DFT results

Tc4GeSi (space group No. 123), (103)-oriented surface; DFT-PBEsol; γ_surf: 2.21 J/m^2
ThSnS (space group No. 129), (110)-oriented surface; r²SCAN+rVV10; E_vac − E_F: 3.34 eV
MoZn3Ga3 (space group R-3m); DFT-r2SCAN; square root of the Fermi-surface average of v_F²: 6.75 10⁵ m/s; plasma frequency along the a axis: 5.11 eV; plasma energy along the b direction: 5.11 eV; unscreened plasma frequency along c: 5.81 eV
LiInSb2 (space group No. 29); r²SCAN+rVV10; V/N: 28.4 A^3/atom
BaMnFeF7 (space group P21/c); Boltzmann equation in r²SCAN+U (remark: without scattering by spins); κ_L,max/κ_L,min (r2SCAN+U, 300 K): 1.2; lowest directional κ_L at 300 K (r²SCAN+U): 1.01 W/mK; r2SCAN+U BTE lattice thermal conductivity κ_lat at 300 K, averaged over x, y and z: 1.09 W/mK
ferric titanate (Fe2TiO5) (space group No. 36); r²SCAN+U; largest local moment: 3.89 μ_B; J_s: 0.00 T; energy change from FM to the most stable non-FM ordering: -159 meV per magnetic atom
STO (SrTiO3) (space group No. 167), (12-32)-oriented surface; DFT-r2SCAN; γ_surf: 1.22 J/m^2
Sr3HfV2O9 (space group No. 164); DFT-r2SCAN; V/N: 12.1 A^3/atom